* CsBiMnCl6 (P312, No. 149): r2SCAN+U+rVV10 cell volume per atom 34 Å³ per atom
* Zn2Ga3Ge5 (C2, No. 5): DFT (r2SCAN) formation energy 0.1 eV per atom
* Ba2Sb2Te5(0 0 1) slab (P2_1, No. 4): DFT (r2SCAN) ionisation energy 5.0 eV
* praseodymium trihydride (Pnnm, No. 58): DFT (PBEsol) bulk modulus B 85 GPa
* Li6O2(O2) (P2/m, No. 10): DFT (r2SCAN) volumetric mass density 2.15 g cm⁻³, formation energy ΔEcp relative to the most competing phases 19 meV atom⁻¹, E_coh per atom 3.86 eV per atom
* ScTiO3 (R-3, No. 148): DFT (r2SCAN) formation energy -3.5 eV per atom
* V3Sn (Pm-3n, No. 223): DFT (r2SCAN) min ω_opt(Γ) 99 1/cm, highest Γ-point phonon frequency without LO–TO splitting 252 1/cm
* SnGeSi2 (P-1, No. 2), nonmagnetic calculation: DFT (r2SCAN) cell volume per atom 24 Å³ per atom
* VMoC (P2_1/c, No. 14): DFT (r2SCAN) formation energy -0.4 eV per atom
* sodium nickel phosphate (Cc, No. 9): r2SCAN+U formation energy -2.2 eV per atom
* CoTaO4 (I4_1md, No. 109): r2SCAN+U bulk modulus B 226 GPa
* Ti3NbC4 (Cmmm, No. 65): PBEsol+DMFT at 600 K with a fixed double counting magnetic-ion contribution to the states at the poorer edge of the DMFT gap (0 if there is no gap or a wide band sets it) 0.00 %
* Na2FeIrO6 (R3, No. 146): r2SCAN+U computed direct band gap 0.25 eV
* K2PrCl5 (Pnma), (210) surface: r2SCAN+rVV10 surface energy 0.3 J/m²
* Rb3Li(BF4)4 (Pm, No. 6): DFT (r2SCAN) cell volume per atom 15 Å³ per atom
* MnInF3 (Pm-3m, No. 221): r2SCAN+U volumetric mass density 4.94 g cm⁻³, formation energy ΔEcp relative to the most competing phases 60 meV atom⁻¹
* TiO (P-62m), (10-11) surface: DFT (r2SCAN) surface energy 1.7 J/m²
* Ni2FeSbO6 (R3), (10-17) surface: r2SCAN+U surface energy 1.3 J/m²
* Ba2TcO3 (Immm, No. 71): DFT (r2SCAN) total magnetic moment per atom 0.0 μB per atom
* Ta3Sb4 (C2/m, No. 12): r2SCAN+rVV10 cell volume per atom 22 Å³ per atom
* CsBeVS3 (C2/m): DFT (r2SCAN) volumetric mass density 3.69 g cm⁻³, formation energy ΔEcp relative to the most competing phases 44 meV atom⁻¹, E_coh per atom 4.30 eV per atom
* PbMnZrO5 (C2/m, No. 12): r2SCAN+U+rVV10 (remark: the magnetic order is undecided) total magnetic moment per atom 0.4 μB per atom
* WBi3 (Cmce, No. 64): r2SCAN+rVV10 volumetric mass density 11.48 g cm⁻³, formation energy ΔEcp relative to the most competing phases 76 meV atom⁻¹, E_coh per atom 3.93 eV per atom, DOS at the Fermi level 0.20 per eV per atom
* LiAlB4C4 (P21/c): DFT (r2SCAN) cell volume per atom 8 Å³ per atom